With a thermal average over PBEsol's bands (fitted to HSE06's, with spin-orbit coupling), we obtain for Cd4TeSeS2 (space group I-42m) a valence-band conductivity effective mass based on HSE06 bands of 0.697 m₀.
With a thermal average over PBEsol's bands (fitted to HSE06's, with spin-orbit coupling), we obtain for AlInSb₂ (space group I4̄2d, tetragonal) (carriers: holes) a valence-band conductivity effective mass based on HSE06 bands of 0.364 m₀.
With a thermal average over PBEsol's bands (fitted to HSE06's, with spin-orbit coupling), we obtain for BeHgTe₂ (space group I4̄2d, tetragonal) (carriers: holes) a valence-band conductivity effective mass based on HSE06 bands of 0.460 m₀.
Calculations on chalcopyrite BeGeN₂ (carriers: holes) with a thermal average over PBEsol's bands (fitted to HSE06's, with spin-orbit coupling) yield a valence-band conductivity effective mass based on HSE06 bands of 0.851 m₀.
Calculations on Cd2GeSiP4 (space group I-4) (carriers: holes) with a thermal average over PBEsol's bands (fitted to HSE06's, with spin-orbit coupling) yield a valence-band conductivity effective mass based on HSE06 bands of 0.462 m₀.
Calculations on ZnBe3Se4 (space group P63mc) (carriers: holes) with a thermal average over PBEsol's bands (fitted to HSE06's, with spin-orbit coupling) yield a valence-band conductivity effective mass based on HSE06 bands of 0.626 m₀.
Calculations on Al₃InSb₄ (space group P4̄3m, cubic) with a thermal average over PBEsol's bands (fitted to HSE06's, with spin-orbit coupling) yield a valence-band conductivity effective mass based on HSE06 bands of 0.401 m₀.
With a thermal average over PBEsol's bands (fitted to HSE06's, with spin-orbit coupling), we obtain for Al₂InSb₃ (space group Cmc2₁, orthorhombic) a valence-band conductivity effective mass based on HSE06 bands of 0.329 m₀.
With a thermal average over PBEsol's bands (fitted to HSE06's, with spin-orbit coupling), we obtain for AuRbS (space group Cmcm, orthorhombic) (carriers: holes) a valence-band conductivity effective mass based on HSE06 bands of 1.121 m₀.
Calculations on Tl₂O (space group P3̄m1, trigonal) (carriers: holes) with a thermal average over PBEsol's bands (fitted to HSE06's, with spin-orbit coupling) yield a valence-band conductivity effective mass based on HSE06 bands of 0.256 m₀.
Calculations on VGaO₄ (space group Cmcm, orthorhombic) (carriers: holes) with a thermal average over PBEsol's bands (fitted to HSE06's) yield a valence-band conductivity effective mass based on HSE06 bands of 1.808 m₀.
With a thermal average over PBEsol's bands (fitted to HSE06's), we obtain for 2H-MoSe2 (space group P63/mmc) a valence-band conductivity effective mass based on HSE06 bands of 0.919 m₀.